DFT results

crystal, space group, case, method, remark, formation energy [eV]
AlAu3Pd, C2/m, "neutral N interstitial defect (N_i), 30-atom cell, from the pure elements", LDA, doubtful: it includes the strain energy of another functional's geometry, 0.44
InGa3Al2P6, Pmm2, "neutral Ga-on-P antisite (site 1 of 6), 24-atom cell, from the pure elements", WC, doubtful: it includes the strain energy of another functional's geometry, 2.58
WFe4Al, F-43m, "neutral Al-on-Fe antisite, 24-atom cell, from the pure elements", MACE-MPA-0 (machine-learned potential), -, -0.33
WTaSi4, C2/m, "neutral B interstitial defect (B_i), 36-atom cell, from the pure elements", PBEsol, -, 0.76
Ga3AlP2Sb2, C2, "neutral Al vacancy, 32-atom cell, from the pure elements", LDA, doubtful: it includes the strain energy of another functional's geometry, 3.19
Ir4ZrMg3, P4/mmm, "neutral Zr-on-Mg antisite defect (ZrMg) (site 1 of 3), 32-atom cell, from the pure elements", r2SCAN, -, -1.93
Zn4RbP3, R-3m, "neutral P vacancy (VP) (4-fold site), 32-atom cell, from the pure elements", r2SCAN, doubtful, 2.22
Sn3Si4C3, P1, "neutral C vacancy (site 3 of 3), 30-atom cell, from the pure elements", PET-OMAD-S (machine-learned potential), doubtful: the cell isn't fully relaxed, -2.20
Ti2NbSi3C6, P3m1, "neutral Si vacancy (VSi) (site 2 of 3), 48-atom cell, from the pure elements", r²SCAN+SOC, -, 4.46
Cd2SeTe, Pmm2, "neutral Cd vacancy (VCd) (site 1 of 6), 24-atom cell, from the pure elements", MS-B86bl, doubtful: it includes the strain energy of another functional's geometry, 3.25
AlGa6As5Sb2, I-4m2, "neutral As-on-Sb antisite defect (AsSb), 28-atom cell, from the pure elements", HSE06, doubtful: it includes the strain energy of another functional's geometry, -0.69
CdZn5S3Se3, Cm, "neutral S-on-Se antisite (site 3 of 3), 36-atom cell, from the pure elements", HSE06, -, -0.15
Ta2Hf2Se7Te, Pm, "neutral Ta interstitial (Ta_i), 24-atom cell, from the pure elements", rVV10, -, 0.35
RbNaHgF6, P312, "neutral F vacancy, 27-atom cell, from the pure elements", PBEsol, -, 0.46
Al3PtRu2, Cmmm, "neutral N interstitial defect (N_i), 24-atom cell, from the pure elements", HSE06, doubtful: it includes the strain energy of another functional's geometry, 1.76
La2Pd3NiGa2, P3m1, "neutral Pd interstitial, 32-atom cell, from the pure elements", HSE06, doubtful: it includes the strain energy of another functional's geometry, -0.55
Ti3S4Se2, P3m1, "neutral S vacancy (site 1 of 4), 36-atom cell, from the pure elements", PET-MAD-S 1.6 (machine-learned potential), doubtful: it includes the strain energy of another functional's geometry, 2.60
Sn2GeS3Se3, P3m1, "neutral Sn interstitial (Sn_i), 36-atom cell, from the pure elements", MS-PBEl, doubtful: it includes the strain energy of another functional's geometry, 0.27
Si7C2Ge5, C2, "neutral C-on-Ge antisite defect (CGe) (site 3 of 3), 56-atom cell, from the pure elements", vdW-DF2, doubtful: it includes the strain energy of another functional's geometry, 0.50
Sn3CdSe4, R-3m, "neutral Sn-on-Se antisite defect (SnSe) (next to 6 Sn), 32-atom cell, from the pure elements", PBEsol, doubtful, 1.65
Ni6InSb, P4/mmm, "neutral Ni vacancy (next to 8 Ni and 4 Sb), 32-atom cell, from the pure elements", OFR2, doubtful: it includes the strain energy of another functional's geometry, 0.79
Zr3Co2In3, P31m, "neutral In vacancy, 24-atom cell, from the pure elements", r2SCAN, -, 2.43
SnSc3CN, P-3m1, "neutral Sc vacancy (VSc) (next to 6 N), 36-atom cell, from the pure elements", r2SCAN, doubtful, 4.05
AlGa2InAs4, Pm, "neutral As vacancy (VAs) (next to 2 Al, 1 Ga and 1 In), 32-atom cell, from the pure elements", revTPSS, doubtful: it includes the strain energy of another functional's geometry, 2.81
Cs2BrClF2, I4mm, "neutral Br vacancy (VBr), 30-atom cell, from the pure elements", SevenNet-0 (machine-learned potential), -, 0.80
Zn4CdMg3S8, P3m1, "neutral Cd-on-Zn antisite defect (CdZn) (site 4 of 4), 64-atom cell, from the pure elements", LDA, doubtful: it includes the strain energy of another functional's geometry, 0.39
SnAgPd2, P4/mmm, "neutral Ag vacancy (VAg), 32-atom cell, from the pure elements", SG4, doubtful: it includes the strain energy of another functional's geometry, 0.85
Hf4C3O, Cmmm, "neutral C interstitial (C_i), 32-atom cell, from the pure elements", PET-OMAD-S (machine-learned potential), -, 4.20
Hf3S5Te, P31m, "neutral Te-on-S antisite defect (TeS) (site 1 of 2), 27-atom cell, from the pure elements", r²SCAN+D3(BJ), -, 1.52
Rh14CuAl, P4/mmm, "neutral Rh vacancy (site 3 of 5), 32-atom cell, from the pure elements", SevenNet-l3i5 (machine-learned potential), -, 1.18
BiAuO2, C2/m, "neutral Bi vacancy (VBi), 32-atom cell, from the pure elements", HSE06, doubtful: it includes the strain energy of another functional's geometry, 4.80
W4STe7, Pm, "neutral W interstitial (W_i), 24-atom cell, from the pure elements", r²SCAN+rVV10+SOC, doubtful: it includes the strain energy of another functional's geometry, 3.79